RuCpEt(CO)2 adsorbed on amorphous SiO2 with 4.1 F per nm², undissociated, 0.69 molecules/nm² | r²SCAN+rVV10 (remark: not checked against measurements; one small patch, and a learned potential made the glass; the surface is metastable, as it has a lower form) | E_ads (negative for stable adsorption) -0.81 eV